Relaxed structures from a DFT study of Tc on Si's site in Si3N4 (P63/m)

They can include metastable forms and reference structures, such as a clean host or a free molecule. Learned potentials proposed many of the starting structures, and made any amorphous part.

A periodic cell (N96Si71Tc, charge -6, net moment 1 μB), relaxed in HSE06:
168
Lattice="0 -13.173 0 11.4082 -6.5865 0 -3.8027 6.5865 11.6245" pbc="T T T"
N 8.577 -15.227 0.741
Si 5.313 -14.711 0.731
Si 10.105 -14.348 0.735
N 5.277 -12.945 0.726
N 1.412 -11.186 0.726
N 8.955 -11.231 0.725
Si 7.337 -10.454 0.721
Si -0.167 -10.434 0.731
N -0.046 -8.803 0.732
N 7.556 -8.819 0.719
Si 9.061 -8.108 0.721
Tc 5.511 -8.009 0.724
Si 2.45 -7.691 0.724
N 3.845 -6.746 0.724
N 9.04 -6.367 0.728
N 1.281 -6.341 0.723
Si 3.69 -5.074 0.725
N 5.332 -4.557 0.726
N 0.976 -2.123 0.711
N 3.785 -2.099 0.727
Si 2.457 -1.158 0.719
Si 0.171 -2.637 2.137
N 10.436 -17.624 2.189
Si 7.817 -15.782 2.175
N 6.225 -15.12 2.193
N 10.01 -13.362 2.2
N 2.348 -13.34 2.179
Si 5.199 -12.026 2.178
Si 9.789 -11.651 2.168
Si 2.254 -11.602 2.175
N 6.633 -11.073 2.211
N 3.851 -10.976 2.233
Si 4.226 -9.214 2.194
N 2.517 -8.578 2.235
N 9.993 -8.543 2.164
Si 1.314 -5.429 2.187
Si 9.002 -5.425 2.175
Si 6.119 -5.062 2.194
N 2.805 -4.551 2.182
N -0.034 -4.356 2.183
N 7.683 -4.316 2.197
N 6.358 -6.681 2.352
N 8.626 -15.307 3.649
Si 5.368 -14.712 3.622
Si 10.054 -14.319 3.63
N 1.396 -11.176 3.647
N 8.981 -11.203 3.645
Si -0.198 -10.502 3.626
Si 7.389 -10.493 3.635
Si 1.612 -8.137 3.592
Si 9.17 -8.103 3.615
Si 6.21 -7.738 3.605
N 1.337 -6.407 3.639
N 9.061 -6.374 3.646
N 5.22 -4.532 3.638
Si 3.607 -3.927 3.564
N 0.999 -2.168 3.591
N 3.77 -2.201 3.636
Si 2.407 -1.14 3.589
N 5.195 -12.985 3.65
N 0.003 -8.791 3.668
N 7.607 -8.794 3.679
N 4.865 -8.801 3.812
Si 0.196 -2.676 5.032
Si 5.177 -12.028 5.088
Si 2.209 -11.655 5.09
N 3.797 -10.993 5.148
N 6.595 -11.029 5.099
N 2.411 -8.565 5.108
N -1.408 -6.791 5.102
N 6.195 -6.792 5.135
Si 1.381 -5.448 5.068
Si 8.996 -5.43 5.082
Si -1.59 -5.067 5.081
Si 6.019 -5.081 5.067
N 0.002 -4.395 5.066
N 2.796 -4.438 5.052
N 7.616 -4.387 5.09
Si 7.812 -2.67 5.077
N -1.389 -1.977 5.072
N 6.225 -1.968 5.089
N 2.375 -0.208 5.059
N -1.009 2.179 5.101
Si 4.001 -9.268 5.157
N 8.616 -15.346 6.54
N 5.215 -12.976 6.547
N 1.374 -11.202 6.547
N 8.978 -11.203 6.535
Si 7.389 -10.5 6.541
N 7.59 -8.786 6.542
Si 1.584 -8.113 6.546
Si 9.183 -8.112 6.53
Si -1.387 -7.742 6.548
N 1.401 -6.388 6.532
N 9.024 -6.381 6.535
N 5.188 -4.609 6.533
Si 3.593 -3.926 6.509
N 1.007 -2.186 6.46
N 3.792 -2.206 6.509
Si 5.383 -1.53 6.538
Si 2.405 -1.159 6.51
Si -0.209 -10.505 6.564
N -0.012 -8.784 6.562
N 4.805 -8.765 6.613
Si 6.205 -7.74 6.554
N -0.004 -4.405 7.932
Si 0.199 -2.68 7.919
N 2.393 -0.211 7.931
Si 5.186 -12.02 8.002
N 3.806 -10.979 8.015
N 6.595 -11.004 7.994
Si 4.001 -9.259 8.047
N 2.412 -8.558 8.006
N -1.432 -6.792 7.994
N 6.201 -6.789 8.005
Si 1.378 -5.438 7.988
Si -1.591 -5.062 7.991
Si 6.017 -5.069 7.988
N 2.798 -4.445 7.962
N 7.613 -4.392 7.978
Si 7.809 -2.676 7.996
N -1.391 -1.978 7.966
N 6.227 -1.974 7.987
Si -2.418 1.141 8
Si 2.211 1.501 8.011
N -1.012 2.162 8.019
N 1.066 -2.216 9.262
N -0.036 -8.785 9.44
N 7.607 -8.792 9.423
N 1.389 -6.396 9.427
N -2.407 -4.589 9.431
N 5.184 -4.612 9.427
Si 3.591 -3.908 9.429
N 3.809 -2.208 9.381
Si 5.373 -1.519 9.449
N -2.462 0.182 9.43
N 5.259 0.209 9.435
N 1.411 2.048 9.44
N -2.805 4.421 9.445
Si 7.405 -10.503 9.463
N 4.822 -8.722 9.467
Si 1.562 -8.123 9.467
Si -1.397 -7.726 9.47
Si 6.249 -7.732 9.468
Si -2.192 -1.551 9.482
Si 2.412 -1.153 9.463
Si -0.197 2.662 9.511
N 2.557 -0.097 10.717
N 0.048 -4.389 10.846
N -1.286 -1.991 10.838
Si 5.198 -12.013 10.907
N 6.632 -11.04 10.898
N 3.878 -10.905 10.896
Si 4.013 -9.197 10.933
N 2.42 -8.534 10.897
N -1.456 -6.754 10.882
N 6.209 -6.774 10.897
Si 1.397 -5.438 10.898
Si 5.987 -5.064 10.906
Si -1.548 -5.014 10.903
N 2.832 -4.486 10.855
N 7.574 -4.355 10.874
Si 0.424 -2.626 10.881
Si 7.778 -2.637 10.908
N 6.192 -1.957 10.9
Si -2.487 1.158 10.882
Si 2.315 1.522 10.883
N -0.999 2.038 10.893

A periodic cell (N96Si71Tc, charge -5, net moment 2 μB), relaxed in HSE06:
168
Lattice="0 -13.173 0 11.4082 -6.5865 0 -3.8027 6.5865 11.6245" pbc="T T T"
N 8.591 -15.264 0.739
Si 5.32 -14.712 0.73
Si 10.104 -14.355 0.737
N 5.288 -12.942 0.726
N 1.41 -11.188 0.723
N 8.957 -11.23 0.727
Si 7.362 -10.458 0.722
Si -0.164 -10.426 0.73
N -0.023 -8.791 0.732
N 7.561 -8.811 0.72
Si 9.077 -8.107 0.721
Tc 5.565 -7.944 0.723
Si 2.391 -7.687 0.725
N 3.822 -6.773 0.723
N 9.032 -6.368 0.727
N 1.269 -6.325 0.723
Si 3.675 -5.092 0.724
N 5.322 -4.592 0.726
N 0.98 -2.126 0.711
N 3.792 -2.102 0.724
Si 2.463 -1.164 0.716
Si 0.176 -2.637 2.14
N 10.434 -17.617 2.185
Si 7.817 -15.803 2.174
N 6.23 -15.128 2.189
N 10.004 -13.366 2.198
N 2.353 -13.343 2.174
Si 5.202 -12.024 2.175
Si 9.79 -11.655 2.173
Si 2.246 -11.61 2.17
N 3.846 -10.973 2.22
N 6.616 -11.033 2.204
Si 4.178 -9.222 2.207
N 2.504 -8.581 2.23
N 9.996 -8.542 2.165
Si 1.311 -5.421 2.195
Si 9.011 -5.425 2.174
Si 6.102 -5.076 2.201
N 2.806 -4.555 2.183
N -0.037 -4.354 2.187
N 7.67 -4.343 2.2
N 6.283 -6.719 2.363
N 8.628 -15.322 3.645
Si 5.374 -14.712 3.617
Si 10.048 -14.322 3.63
N 5.204 -12.981 3.643
N 1.395 -11.175 3.641
N 8.975 -11.205 3.644
Si -0.2 -10.502 3.626
Si 7.389 -10.488 3.638
Si 1.604 -8.135 3.598
Si 9.182 -8.101 3.62
N 1.336 -6.407 3.639
N 9.05 -6.374 3.643
N 5.218 -4.54 3.644
Si 3.606 -3.926 3.566
N 1.003 -2.17 3.595
N 3.775 -2.201 3.634
Si 2.411 -1.143 3.585
N 0.001 -8.791 3.667
N 7.614 -8.788 3.688
Si 6.229 -7.73 3.666
N 4.873 -8.799 3.786
Si 0.202 -2.678 5.038
N 2.379 -0.205 5.05
Si 5.18 -12.028 5.086
Si 2.21 -11.652 5.082
N 3.801 -10.99 5.134
N 6.593 -11.021 5.099
Si 4.007 -9.268 5.146
N 2.419 -8.561 5.102
N -1.412 -6.792 5.099
Si 1.382 -5.447 5.071
Si 8.995 -5.429 5.083
Si -1.592 -5.068 5.081
Si 6.018 -5.068 5.08
N 0.001 -4.396 5.069
N 2.794 -4.435 5.054
N 7.616 -4.387 5.094
Si 7.814 -2.67 5.078
N -1.381 -1.974 5.076
N 6.228 -1.967 5.086
N -1.009 2.176 5.097
N 6.201 -6.784 5.157
N 8.62 -15.348 6.54
N 5.216 -12.975 6.544
N 1.374 -11.197 6.537
N 8.98 -11.202 6.535
Si 7.392 -10.5 6.543
N 7.596 -8.785 6.549
Si 1.587 -8.113 6.544
Si 9.19 -8.111 6.534
Si -1.384 -7.741 6.546
N 1.404 -6.388 6.534
N 9.024 -6.382 6.535
N 5.185 -4.605 6.541
Si 3.59 -3.922 6.51
N 1.013 -2.186 6.471
N 3.795 -2.203 6.507
Si 5.387 -1.528 6.535
Si 2.411 -1.157 6.493
Si -0.211 -10.503 6.56
N -0.009 -8.784 6.557
N 4.811 -8.764 6.602
Si 6.212 -7.741 6.573
N -0.001 -4.403 7.942
Si 0.207 -2.681 7.929
N 2.398 -0.201 7.912
Si 5.187 -12.019 7.998
N 3.808 -10.977 8.006
N 6.596 -11.006 7.995
Si 4.004 -9.259 8.04
N 2.417 -8.556 8.004
N -1.426 -6.792 7.992
N 6.196 -6.788 8.016
Si 1.381 -5.44 7.989
Si -1.59 -5.064 7.991
Si 6.015 -5.067 7.995
N 2.794 -4.437 7.965
N 7.611 -4.393 7.982
Si 7.813 -2.677 7.994
N -1.382 -1.974 7.973
N 6.232 -1.972 7.984
Si -2.418 1.142 7.999
Si 2.211 1.515 7.997
N -1.012 2.163 8.016
N 1.073 -2.214 9.289
N -0.03 -8.786 9.438
N 7.606 -8.792 9.425
N 1.399 -6.393 9.433
N -2.407 -4.59 9.431
N 5.176 -4.614 9.434
Si 3.589 -3.902 9.428
N 3.814 -2.202 9.373
Si 5.383 -1.517 9.445
Si 2.429 -1.145 9.404
N -2.463 0.181 9.431
N 5.247 0.209 9.436
N 1.41 2.043 9.433
N -2.8 4.419 9.445
Si 7.405 -10.503 9.461
N 4.824 -8.736 9.466
Si 1.568 -8.124 9.468
Si -1.392 -7.728 9.466
Si 6.244 -7.736 9.474
Si -2.199 -1.549 9.477
Si -0.198 2.662 9.507
N 2.482 -0.134 10.707
N -1.298 -1.995 10.844
Si 5.207 -12.013 10.906
N 6.631 -11.032 10.9
N 3.866 -10.931 10.891
Si 4.012 -9.218 10.929
N 2.426 -8.541 10.898
N -1.45 -6.757 10.88
N 6.202 -6.778 10.903
Si 1.4 -5.436 10.9
Si 5.988 -5.067 10.906
Si -1.556 -5.024 10.901
N 0.044 -4.386 10.856
N 2.814 -4.446 10.865
N 7.57 -4.353 10.873
Si 0.376 -2.635 10.868
Si 7.783 -2.636 10.907
N 6.196 -1.955 10.899
Si -2.491 1.165 10.876
Si 2.298 1.509 10.875
N -0.998 2.034 10.891

A periodic cell (N96Si71Tc, charge -3), relaxed in HSE06:
168
Lattice="0 -13.173 0 11.4082 -6.5865 0 -3.8027 6.5865 11.6245" pbc="T T T"
Tc 2.061 -13.783 0.15
N 3.821 -2.161 0.644
N 8.612 -15.354 0.729
Si 5.343 -14.692 0.709
Si 9.983 -14.303 0.732
N 5.255 -12.938 0.727
N 8.975 -11.211 0.735
Si 7.4 -10.49 0.732
N 7.621 -8.774 0.733
N -0.035 -8.709 0.734
N 4.832 -8.696 0.734
Si 1.583 -8.103 0.734
Si 9.233 -8.121 0.717
Si 6.256 -7.72 0.731
N 1.399 -6.374 0.728
N 9.026 -6.385 0.728
N 5.156 -4.628 0.722
Si 3.552 -3.802 0.701
N 1.011 -2.483 0.732
N 1.44 -10.871 0.809
Si -0.202 -10.425 0.751
N 10.39 -17.565 2.19
Si 7.796 -15.84 2.175
N 6.23 -15.124 2.175
N 9.936 -13.38 2.194
Si 5.171 -12.002 2.176
Si 9.799 -11.659 2.203
Si 2.22 -11.602 2.189
N 6.59 -10.977 2.191
N 3.829 -10.925 2.191
Si 4.022 -9.222 2.177
N 10.037 -8.571 2.185
N 2.45 -8.492 2.193
N 6.221 -6.777 2.19
Si 1.384 -5.424 2.179
Si 8.992 -5.423 2.173
Si 5.996 -5.051 2.165
N 2.792 -4.421 2.175
N 7.601 -4.388 2.176
Si 0.227 -2.726 2.155
N 2.362 -13.263 2.261
N -0.029 -4.446 2.259
N 8.618 -15.355 3.63
Si 5.374 -14.684 3.613
Si 10.011 -14.322 3.644
N 5.234 -12.952 3.638
Si -0.203 -10.477 3.641
Si 7.39 -10.49 3.647
N -0.008 -8.758 3.632
N 7.61 -8.774 3.647
N 4.828 -8.738 3.641
Si 1.593 -8.094 3.639
Si 9.21 -8.107 3.623
Si 6.236 -7.73 3.636
N 1.408 -6.375 3.645
N 9.022 -6.378 3.626
N 5.168 -4.61 3.632
Si 3.576 -3.889 3.613
N 1.017 -2.201 3.63
N 3.788 -2.177 3.629
Si 2.391 -1.12 3.563
N 8.965 -11.204 3.663
N 1.392 -11.108 3.671
Si 5.188 -12.015 5.09
Si 2.209 -11.657 5.081
N 3.808 -10.976 5.093
N 6.589 -10.988 5.108
Si 4.014 -9.261 5.082
N 2.436 -8.542 5.092
N -1.428 -6.796 5.104
N 6.202 -6.789 5.093
Si 1.375 -5.428 5.09
Si 8.985 -5.431 5.077
Si -1.596 -5.07 5.117
Si 6.004 -5.063 5.077
N -0.007 -4.393 5.116
N 2.777 -4.407 5.081
N 7.598 -4.395 5.068
Si 0.22 -2.677 5.074
Si 7.805 -2.677 5.073
N -1.372 -1.974 5.083
N 6.219 -1.972 5.074
N 2.374 -0.207 5.087
N -1.02 2.175 5.087
N 8.615 -15.372 6.52
N 5.227 -12.966 6.545
N 1.387 -11.194 6.546
Si -0.206 -10.502 6.54
N -0.004 -8.785 6.52
N 4.83 -8.77 6.534
N 7.612 -8.789 6.545
Si 1.588 -8.108 6.543
Si 9.204 -8.114 6.534
Si 6.23 -7.751 6.538
N 1.408 -6.381 6.545
N 9.012 -6.393 6.521
N 5.157 -4.631 6.531
Si 3.579 -3.908 6.531
N 1.018 -2.181 6.54
N 3.798 -2.195 6.532
Si 5.39 -1.523 6.531
Si 2.416 -1.151 6.522
N 8.987 -11.217 6.58
Si 7.41 -10.509 6.565
Si -1.397 -7.748 6.572
N 7.58 -4.439 7.924
Si 5.204 -12.02 8.006
N 3.819 -10.981 7.99
N 6.61 -11.004 8.021
Si 4.019 -9.263 7.989
N 2.446 -8.544 7.985
N -1.44 -6.829 8.029
N 6.179 -6.813 7.992
Si 1.373 -5.436 8.005
Si 5.995 -5.09 7.982
N -0.001 -4.397 8.006
N 2.773 -4.402 7.988
Si 0.213 -2.682 7.994
Si 7.8 -2.726 7.963
N -1.368 -1.966 7.986
N 6.223 -1.988 7.975
N 2.419 -0.202 7.978
Si -2.427 1.14 7.979
Si 2.225 1.519 7.991
N -1.01 2.133 7.974
Si -1.592 -5.105 8.063
N 0.035 -8.832 9.348
N 4.829 -8.781 9.438
Si 1.586 -8.116 9.447
N 5.158 -4.632 9.427
Si 3.59 -3.903 9.44
N 3.811 -2.189 9.43
N 1.024 -2.125 9.428
Si -2.205 -1.519 9.443
Si 5.417 -1.533 9.449
Si 2.443 -1.138 9.436
N -2.399 0.196 9.426
N 1.39 1.945 9.441
Si -0.204 2.652 9.435
N -2.787 4.247 9.38
Si 7.435 -10.503 9.482
N 7.612 -8.777 9.451
Si -1.409 -7.834 9.548
Si 6.22 -7.756 9.45
N 1.413 -6.378 9.456
N -2.377 -4.561 9.502
N 5.238 0.202 9.455
N 7.575 -4.467 10.831
Si 5.215 -12.01 10.908
N 3.813 -10.984 10.898
N 6.575 -10.931 10.925
Si 4.01 -9.264 10.895
N 2.455 -8.533 10.886
N 6.132 -6.803 10.892
Si 1.377 -5.406 10.907
Si 5.995 -5.078 10.889
N 2.802 -4.395 10.896
N 0.068 -4.292 10.892
Si 0.233 -2.603 10.897
N 6.216 -2.044 10.885
N -1.357 -1.911 10.898
N 2.426 -0.2 10.894
Si -2.421 1.148 10.889
Si 2.209 1.526 10.911
N -1.008 2.139 10.874
Si -3.563 3.845 10.904
Si -1.515 -5.018 11.031
N -3.187 -6.688 11.209

A periodic cell (N96Si71Tc, charge -2, net moment 1 μB), relaxed in HSE06:
168
Lattice="0 -13.173 0 11.4082 -6.5865 0 -3.8027 6.5865 11.6245" pbc="T T T"
Tc 10.801 -16.737 0.654
N 8.721 -15.442 0.73
Si 5.406 -14.683 0.725
Si 2.418 -14.287 0.724
Si 10.042 -14.245 0.749
N 5.206 -12.962 0.722
N 8.988 -11.164 0.722
N 1.362 -11.129 0.713
Si 7.386 -10.504 0.719
N 4.84 -8.787 0.729
N 7.593 -8.794 0.724
Si 9.182 -8.108 0.725
Si 6.221 -7.746 0.729
N 8.934 -6.414 0.726
N 1.613 -6.247 0.724
N 5.136 -4.627 0.73
Si 3.578 -3.874 0.73
N 1.016 -2.152 0.723
N 3.807 -2.164 0.728
Si 1.718 -7.979 0.754
N 0.125 -8.345 0.862
Si 2.15 -11.598 2.128
Si 7.84 -15.891 2.184
N 6.26 -15.132 2.169
N 2.387 -13.35 2.18
N 9.866 -13.33 2.219
Si 5.162 -12.013 2.174
Si 9.806 -11.618 2.188
N 3.797 -10.974 2.192
N 6.588 -11.015 2.17
Si 4.036 -9.272 2.192
N 10.026 -8.553 2.184
N 2.507 -8.491 2.207
N 6.16 -6.799 2.185
Si 8.959 -5.452 2.188
Si 1.411 -5.381 2.185
Si 5.983 -5.073 2.18
N 0.001 -4.374 2.176
N 7.559 -4.411 2.178
N 2.78 -4.328 2.207
Si 0.209 -2.653 2.177
N 10.314 -17.701 2.377
N 8.618 -15.359 3.642
Si 5.414 -14.682 3.623
Si 10.016 -14.33 3.627
N 5.218 -12.964 3.625
N 1.399 -11.164 3.649
N 8.989 -11.154 3.642
Si -0.218 -10.523 3.647
Si 7.387 -10.502 3.619
N 4.849 -8.784 3.649
N 7.595 -8.795 3.628
Si 1.583 -8.105 3.617
Si 9.181 -8.114 3.643
Si 6.229 -7.742 3.64
N 1.409 -6.365 3.621
N 5.164 -4.615 3.644
N 1.021 -2.158 3.633
N 3.815 -2.165 3.644
Si 2.424 -1.124 3.623
N -0.009 -8.78 3.659
N 8.917 -6.422 3.666
Si 3.597 -3.874 3.65
Si 5.183 -12.02 5.08
Si 2.215 -11.637 5.081
N 3.812 -10.974 5.099
N 6.594 -11.013 5.064
Si 4.016 -9.259 5.088
N 2.434 -8.543 5.082
N -1.416 -6.787 5.084
N 6.182 -6.795 5.097
Si 1.384 -5.428 5.078
Si 8.991 -5.44 5.085
Si -1.584 -5.06 5.078
Si 6.016 -5.07 5.088
N 0.008 -4.385 5.074
N 2.783 -4.398 5.093
N 7.604 -4.395 5.097
Si 0.211 -2.667 5.082
Si 7.819 -2.683 5.088
N -1.375 -1.969 5.095
N 6.233 -1.974 5.082
N 2.391 -0.195 5.089
N -1.009 2.153 5.134
N 8.624 -15.345 6.54
N 5.199 -12.977 6.52
N 1.387 -11.192 6.548
N 9 -11.191 6.525
Si 7.404 -10.511 6.508
N 0.002 -8.783 6.549
N 4.822 -8.763 6.544
N 7.606 -8.788 6.539
Si 1.594 -8.11 6.534
Si -1.377 -7.739 6.535
Si 6.225 -7.747 6.55
N 1.411 -6.383 6.529
N 5.179 -4.622 6.543
Si 3.595 -3.913 6.544
N 1.014 -2.169 6.537
N 3.798 -2.197 6.543
Si 5.391 -1.522 6.531
Si 2.417 -1.149 6.536
Si -0.207 -10.504 6.553
Si 9.196 -8.106 6.551
N 9.008 -6.384 6.555
N 6.597 -11.037 7.917
Si 5.179 -12.038 7.991
N 3.804 -10.981 7.992
Si 4.018 -9.271 7.995
N 2.436 -8.552 7.99
N -1.401 -6.785 7.981
N 6.199 -6.803 8.008
Si 1.381 -5.436 7.983
Si -1.576 -5.057 7.983
Si 6.02 -5.074 7.996
N 0.016 -4.387 7.965
N 2.791 -4.431 7.987
N 7.609 -4.392 7.997
Si 0.209 -2.671 7.994
Si 7.818 -2.673 7.992
N -1.379 -1.964 8.008
N 6.226 -1.984 7.981
N 2.369 -0.208 7.99
Si -2.418 1.151 8.003
Si 2.214 1.52 7.996
N -1.02 2.184 8.006
Si 7.395 -10.578 9.397
N 0.015 -8.754 9.437
N 4.815 -8.776 9.446
Si 1.613 -8.097 9.448
Si -1.376 -7.716 9.447
N 1.416 -6.377 9.438
N -2.385 -4.583 9.41
N 5.182 -4.596 9.434
Si 3.582 -3.933 9.444
N 1.031 -2.19 9.438
N 3.78 -2.229 9.446
Si 5.364 -1.547 9.428
Si 2.424 -1.159 9.443
N 5.057 0.132 9.39
N 1.365 1.974 9.443
Si -0.203 2.71 9.438
N -2.782 4.428 9.439
N 7.593 -8.82 9.494
Si 6.219 -7.761 9.474
Si -2.22 -1.531 9.479
N -2.399 0.209 9.461
N 6.534 -11.255 10.619
N 3.759 -10.999 10.903
Si 4.037 -9.306 10.904
N 2.457 -8.545 10.905
N -1.409 -6.769 10.889
N 6.117 -6.759 10.886
Si 1.358 -5.428 10.893
Si -1.645 -5.02 10.933
Si 6.012 -5.041 10.892
N -0.004 -4.387 10.877
N 2.785 -4.437 10.895
N 7.61 -4.374 10.894
Si 0.222 -2.683 10.898
Si 7.813 -2.652 10.895
N 6.218 -1.97 10.888
N -1.32 -1.911 10.904
N 2.358 -0.214 10.899
Si 5.137 1.105 10.868
Si -2.389 1.204 10.892
Si 2.181 1.513 10.904
N -1.021 2.259 10.879

A periodic cell (N96Si71Tc, net moment 1 μB), relaxed in HSE06:
168
Lattice="0 -13.173 0 11.4082 -6.5865 0 -3.8027 6.5865 11.6245" pbc="T T T"
N 8.646 -15.363 0.721
Si 5.495 -14.708 0.723
Si 10.036 -14.324 0.717
Tc 2.646 -14.166 0.726
N 5.061 -13.002 0.725
N 1.38 -11.205 0.727
N 8.985 -11.2 0.72
Si -0.209 -10.499 0.726
Si 7.397 -10.508 0.724
N 0.005 -8.782 0.724
N 7.613 -8.795 0.729
N 4.828 -8.736 0.731
Si 1.591 -8.098 0.727
Si 9.212 -8.119 0.727
Si 6.246 -7.741 0.735
N 1.404 -6.376 0.727
N 9.028 -6.39 0.726
N 5.198 -4.683 0.731
Si 3.615 -3.99 0.729
N 3.976 -2.307 0.725
N 1.007 -2.166 0.727
N 10.397 -17.585 2.184
Si 7.851 -15.861 2.181
N 6.29 -15.106 2.194
N 9.996 -13.373 2.165
Si 5.152 -12.013 2.188
Si 2.21 -11.589 2.217
Si 9.824 -11.645 2.172
N 6.583 -11.029 2.166
N 3.807 -10.941 2.179
Si 4.021 -9.232 2.18
N 10.034 -8.564 2.188
N 2.43 -8.545 2.179
N 6.225 -6.803 2.193
Si 1.375 -5.429 2.182
Si 9 -5.443 2.181
Si 6.034 -5.084 2.188
N 0.004 -4.385 2.185
N 2.796 -4.431 2.184
N 7.619 -4.399 2.179
Si 0.228 -2.661 2.172
N 2.369 -13.283 2.389
N 8.645 -15.363 3.634
Si 5.399 -14.687 3.633
Si 10.027 -14.318 3.615
N 5.203 -12.964 3.634
N 8.978 -11.205 3.621
Si -0.221 -10.479 3.644
Si 7.39 -10.513 3.624
N -0.004 -8.767 3.626
N 4.824 -8.753 3.637
N 7.606 -8.797 3.634
Si 1.59 -8.103 3.634
Si 9.199 -8.118 3.636
Si 6.236 -7.748 3.642
N 1.405 -6.38 3.633
N 9.019 -6.389 3.636
N 5.185 -4.614 3.629
Si 3.596 -3.913 3.633
N 3.803 -2.191 3.634
N 1.375 -11.136 3.668
N 1.019 -2.193 3.657
Si 2.403 -1.162 3.722
Si 5.178 -12.018 5.089
Si 2.204 -11.643 5.106
N 3.8 -10.976 5.089
N 6.581 -11.001 5.079
Si 4.012 -9.259 5.084
N 2.43 -8.549 5.085
N -1.42 -6.787 5.06
N 6.201 -6.792 5.088
Si 1.379 -5.432 5.084
Si 8.986 -5.436 5.087
Si -1.597 -5.064 5.074
Si 6.014 -5.067 5.085
N -0.004 -4.397 5.094
N 2.785 -4.412 5.084
N 7.605 -4.395 5.079
Si 0.205 -2.684 5.1
Si 7.818 -2.681 5.078
N -1.378 -1.976 5.093
N 6.232 -1.97 5.082
N -1.023 2.177 5.092
N 2.379 -0.198 5.151
N 8.622 -15.358 6.526
N 5.212 -12.97 6.538
N 8.974 -11.193 6.521
Si -0.214 -10.496 6.545
Si 7.389 -10.495 6.53
N -0.004 -8.779 6.529
N 4.822 -8.763 6.534
N 7.602 -8.78 6.54
Si 1.59 -8.105 6.536
Si 9.196 -8.107 6.543
Si -1.389 -7.743 6.498
Si 6.223 -7.74 6.539
N 1.408 -6.381 6.536
N 9.016 -6.382 6.54
N 5.174 -4.615 6.535
Si 3.588 -3.913 6.54
N 3.798 -2.196 6.545
Si 5.392 -1.523 6.536
N 1.373 -11.193 6.559
N 1.017 -2.185 6.555
Si 2.415 -1.158 6.578
N -1.425 -6.785 7.926
Si 5.184 -12.022 7.991
N 3.804 -10.979 7.993
N 6.581 -10.995 7.983
Si 4.018 -9.264 7.986
N 2.432 -8.553 7.989
N 6.189 -6.788 7.986
Si 1.374 -5.432 7.986
Si -1.601 -5.058 7.973
Si 6.01 -5.065 7.987
N -0.005 -4.392 7.996
N 2.781 -4.417 7.992
N 7.602 -4.397 7.98
Si 0.206 -2.676 8.003
Si 7.81 -2.684 7.98
N -1.374 -1.964 7.996
N 6.226 -1.978 7.985
N 2.396 -0.203 8.019
Si -2.422 1.154 7.992
Si 2.212 1.522 8.005
N -1.018 2.176 7.998
Si 7.384 -10.478 9.432
N 0 -8.777 9.441
N 4.843 -8.774 9.431
N 7.602 -8.767 9.445
Si 1.597 -8.1 9.438
Si -1.4 -7.749 9.355
Si 6.226 -7.73 9.439
N 1.4 -6.378 9.44
N -2.429 -4.551 9.411
N 5.176 -4.621 9.441
Si 3.588 -3.928 9.447
N 3.802 -2.212 9.449
Si -2.213 -1.516 9.445
Si 5.396 -1.532 9.443
N -2.398 0.207 9.444
N 5.217 0.197 9.441
Si -0.206 2.674 9.45
N -2.784 4.394 9.422
N 1.021 -2.169 9.45
Si 2.432 -1.163 9.457
N 1.384 1.976 9.46
N -1.433 -6.697 10.688
Si 5.197 -12.03 10.896
N 3.817 -10.984 10.895
N 6.594 -10.998 10.892
Si 4.049 -9.274 10.884
N 2.488 -8.519 10.877
N 6.194 -6.787 10.893
Si 1.349 -5.427 10.887
Si 6.021 -5.058 10.893
Si -1.593 -5.003 10.862
N 0.004 -4.355 10.903
N 2.78 -4.444 10.906
N 7.609 -4.385 10.889
Si 7.833 -2.661 10.906
Si 0.217 -2.646 10.905
N -1.374 -1.959 10.901
N 6.231 -1.978 10.89
N 2.422 -0.216 10.902
Si -2.427 1.157 10.896
Si 2.231 1.503 10.899
N -1.007 2.155 10.898
